Within PBEsol, Fe₂Ge₃La₂Si [P1, No. 1] is found to have a density of states within about 0.4 eV of the Fermi level of 0.596 states/eV per atom and an energy relative to the Pm order of 31.97 meV/atom.

Co₈Pd₃ [C2/m, No. 12] was studied in r2SCAN, where its density of states within about 0.4 eV of the Fermi level equals 0.771 states/eV per atom, its spin polarisation near the Fermi level equals -69.48 % and its largest spin moment on one atom equals 2.013 μB.

As₃Ga₂In₄N₃ [P3m1, No. 156] (ε_biax = +2.25% in the (0001) plane, all other strains zero) was studied in PBEsol, where its density of states within about 0.4 eV of the Fermi level equals 0.151 states/eV per atom, its energy relative to the unstrained cell equals 10.18 meV/atom and its mean in-plane stress, positive in tension equals 3.653 GPa.

Within r2SCAN+D3(BJ)-ATM, C₁₀H₆Cl₂AgI₄N₂ [P1̄, No. 2] (in the unit cell of C₁₀H₆Cl₂CuI₄N₂) is found to have a density of states within about 0.4 eV of the Fermi level of 0.113 states/eV per atom.